Computed values

Calculations on S hopping along Si¹⁺-O-Si²⁺ at a Si(001)/SiO2 interface, model A (across 13: Si-O-Si 141°) with HSE06 (CP2K, on relaxed structures, auxiliary basis: admm-tz2p) yield a final-state energy relative to the initial state of the hop of 0.370 eV. With r2SCAN (CP2K, on a learned potential's structure, mesh ang: 28, transmission mesh ang: 130), we obtain for a Ru (11-21) grain boundary with S at interstitial site 1 and O at interstitial site 3 a specific resistance of 0.979 fΩ m². Calculations on the Ru(10-11) GB with LDA (CP2K, unrelaxed, basis: double-ζ polarised, mesh ang: 28, reach ang: 12, transmission mesh ang: 130) yield a specific resistance of 0.285 fΩ m². With LDA (VASP, on a learned potential's structure, mesh ang: 45), we obtain for a Σ13(134) molybdenum grain boundary a specific grain-boundary energy of 1.949 J/m2. With BEEF-vdW (VASP), we obtain for oxygen on a monolayer of Ru on Re(0001), after 30 L of O2 at 200 K an adsorption energy of the last O atoms added of -1.82 eV and a mean adsorption energy of oxygen of -2.18 eV. With a tunnelling model on HSE06 + SOC, we obtain for substitutional Sb on Ge site 3 of plane 5, with 2 Ge and 2 Si nearest neighbors, in sample 22 of an amorphous Ti0.50(Si,Ge)0.50 contact to Si0.5Ge0.5 a decimal logarithm of the specific contact resistivity in ohm cm² of -9.49. Calculations on substitutional B on Si site 1 (1 Ti and 4 Si neighbors) in layer 2 of the a-Ti0.50Si0.50/Si interface (sample 11) with r2SCAN (VASP, relaxed, k points: 4) yield a segregation energy relative to the bulk of -0.41 eV, an electron barrier height shift of 0.06 eV and an extra volume due to the impurity atom of -14.1 Å³. Calculations on sample 3 of the contact of amorphous Ti0.50Si0.50 on silicon with Si replaced by As at plane 4, site 1 (4 Si neighbours) with HSE06 + SOC yield a segregation energy relative to the bulk of -0.15 eV and an electron barrier height shift of -0.391 eV. With HSE06 + SOC, we obtain for substitutional Se on Si site 6, coordinated by 7 Ti and 2 Si, on the film side of the interface between Si and amorphous Ti0.50Si0.50 (wide sample 3) a segregation energy relative to the bulk of -1.27 eV and an electron barrier height shift of 0.048 eV. With DFT-r2SCAN, we obtain for a 2-fold supercell of the (10-11) ruthenium grain boundary with oxygen occupying interstice 1 a grain boundary segregation energy per defect of -0.85 eV, a specific grain-boundary energy of 0.0600 J/m2, a grain-boundary free volume of 0.315 Å and a specific resistance of 0.577 fΩ m². With LDA (VASP, mesh ang: 32), we obtain for a Σ19(331) boundary in cobalt with nitrogen occupying interstitial position 1 a grain boundary segregation energy per defect of 0.0100 eV. With DFT-r2SCAN, we obtain for substitutional P on Si site 1, coordinated by 2 Ti and 4 Si, on the film side of the interface between Si and amorphous Ti0.50Si0.50 (wide sample 4) an extra volume due to the impurity atom of -0.107 Å³, a post-dopant-removal residual energy of 0.0026 eV and an unrecovered volume change after removing the dopant (magnitude) of 0.14 Å³.